Q: What does MS2 give for HfMo (Pm-3m)?
A: The calculated bandgap is 0.00 eV.